Computed values

Crystal; Symmetry; System; Method; Remark; Result
Pd7CuAu; Cm, No. 8; -; DFT-r2SCAN; -; "D(E) averaged from about 0.4 eV below to about 0.4 eV above EF 1.301 states/eV per atom; arithmetic mean of the Voigt and Reuss shear moduli 46.28 GPa; Hill-averaged Young's modulus 127.8 GPa; energy relative to the composition-weighted average of Pd7Cu2 and Pd7Au2 in their C2/m forms -1.099 meV/atom; isotropic Poisson ratio (VRH) 0.381; longitudinal sound velocity vl (polycrystalline) 4.387 km/s"
Cu5Ge; C2/m, No. 12; -; DFT-PBEsol; -; bulk modulus K 156 GPa
SrNiCuSi; P-6m2, No. 187; -; PET-OMat-S (machine-learned potential); -; lowest Γ-point phonon frequency excluding acoustic modes (imaginary reported as negative) 46.47 1/cm
TiTa4; R-3m, No. 166; Hf substitutional on Ti (HfTi), substituted fraction x = 1/7; r²SCAN+SOC; -; D(E) averaged from about 0.4 eV below to about 0.4 eV above EF 1.422 states/eV per atom
Ag2Sn2SiGeSe8; C2, No. 5; -; DFT-HSE06; -; calculated band gap Eg 0.00 eV
LaY3Zn3Ga; R3m; -; r²SCAN+SOC; doubtful: it includes the strain energy of another functional's geometry; energy relative to the composition-weighted average of La4Zn3Ga and Y4Zn3Ga in their R-3m forms 22.30 meV/atom
CuSiO3; Pmma; As substituting for O (2-fold site), 1 in 24; MACE-MPA-0+D3(BJ) (machine-learned potential); not the ground state; substitution energy 5.58 eV
silicon(IV) oxide (SiO2); R-3, No. 148; Ga substitutional on Si (GaSi), 16.7% Ga-doped; DFT-HSE06; -; "average bond length at the dopant site (4 nearest neighbors) 1.820 Å; per-atom volume change ΔV/V0 3.004 %"